Calculated properties

| formula | space group | case | method | remark | isotropic component of the ⁵⁷Fe A tensor [MHz] | anisotropic ⁵⁷Fe hyperfine coupling constant b (A∥ = a + 2b) [MHz] |
|---|---|---|---|---|---|---|
| anatase TiO2 | I41/amd | Fe replacing Ti, charge +1, spin 3/2, about D2d symmetry, nucleus: Fe with 6 O at 1.85 to 1.86 Å, part of the defect and with the most spin | HSE | transition-metal guests' couplings missed their lab check; a lower, rearranged state exists; the orbital term is left out, and may be large | -15.0 | -0.01 |